Calculated properties

| crystal | space group | method | result | measured |
|---|---|---|---|---|
| La$_{2}$InSn$_{2}$ | #127 | DFT (PBE) | net moment 0.0 μB/atom | - |
| MgMn$_{2}$Ti$_{2}$O$_{8}$ | #2 | DFT (PBE) | density 3.77 g/cm³; cohesive energy 5.73 eV/atom | - |
| HfPt$_{6}$Sn | #225 | DFT (PBE) | volume 17 Å³/atom | - |
| Pt$_{2}$NiSi | #69 | DFT (r2SCAN) | energy of formation -0.5 eV/atom | - |
| Sr2PuRuO6 | I4/m | DFT (r2SCAN) | net moment 0.0 μB/atom | - |
| UNiSb | F-43m | DFT (PBE) | volume 22 Å³/atom | - |
| LiV2F6 | P-31c | DFT (r2SCAN) | volume 11 Å³/atom | - |
| bismuth thioiodide (BiSI) | #109 | hybrid DFT (HSE06) | computed band gap 2.5 eV | BiSI (Pnma): optical gap 1.64 eV (optical absorption) |
| Zr5TiO2 | P2221 | DFT (r2SCAN) | energy of formation -1.5 eV/atom | - |
| iron difluoride (FeF$_{2}$) | #10 | r2SCAN+U+rVV10 | net moment 0.7 μB/atom | FeF2 (amorphous): saturation moment per atom 1.3 μB (film, approximate; saturated at high field, below 21 K, magnetization) |
| ThV$_{2}$O$_{7}$ | #194 | DFT (r2SCAN) | lowest optical vibration at Γ 19 cm⁻¹; highest vibration at Γ, without the longitudinal shift 1007 cm⁻¹ | - |
| Cs$_{3}$RbBr$_{4}$ | #229 | HSEsol | computed least direct gap 5.37 eV; density 4.46 g/cm³; energy above competing phases 18 meV/atom | - |
| LiMnSi$_{2}$O$_{6}$ | #15 | DFT (r2SCAN) | energy of formation -2.7 eV/atom | - |
| CoFeSc$_{2}$O$_{6}$ | #146 | DFT (PBE) | net moment 0.0 μB/atom | - |
| La$_{2}$Pt$_{3}$Pb$_{2}$Bi$_{2}$ | #156 | r2SCAN+rVV10 | density 11.66 g/cm³; energy above competing phases 78 meV/atom; cohesive energy 4.99 eV/atom; states at Fermi level 0.37 per eV per atom | - |
| Sc$_{4}$Ir$_{5}$In | #83 | DFT (PBE) | energy of formation -0.8 eV/atom | - |